Crystal; Symmetry; Functional; Result
Pr3Zn11; Immm; r²SCAN; "ΔSC (no 4f moments) 0.20 meV; pairing gap spread in the absence of 4f magnetic moments 32 %; superconducting penetration depth λL (4f moments omitted) 74 nm; coherence length ξ neglecting 4f moments 280 nm; renormalized Sommerfeld coefficient γ0(1 + λep) 22 mJ/(K² mol of formula units); N_↑(EF) + N_↓(EF) 0.41 per eV per atom"
TbNi2Si2; I4/mmm; r²SCAN; "ΔSC (no 4f moments) 0.067 meV; superconducting penetration depth λL (4f moments omitted) 46 nm; coherence length ξ neglecting 4f moments 1000 nm; renormalized Sommerfeld coefficient γ0(1 + λep) 11 mJ/(K² mol of formula units); N_↑(EF) + N_↓(EF) 0.68 per eV per atom; plasma frequency 5.1 eV"
Sm2Pd2In; P4/mbm; r²SCAN; "ΔSC (no 4f moments) 0.088 meV; superconducting penetration depth λL (4f moments omitted) 64 nm; coherence length ξ neglecting 4f moments 750 nm; renormalized Sommerfeld coefficient γ0(1 + λep) 9.9 mJ/(K² mol of formula units); N_↑(EF) + N_↓(EF) 0.57 per eV per atom; plasma frequency 3.8 eV"
Nd3Pt2; R-3; r²SCAN; "ΔSC (no 4f moments) 0.45 meV; pairing gap spread in the absence of 4f magnetic moments 22 %; superconducting penetration depth λL (4f moments omitted) 120 nm; coherence length ξ neglecting 4f moments 57 nm; renormalized Sommerfeld coefficient γ0(1 + λep) 20 mJ/(K² mol of formula units); N_↑(EF) + N_↓(EF) 0.93 per eV per atom"